At the DFT-r2SCAN level, AsMoO6Sr (space group P312) shows an E_f of -2.14 eV/atom.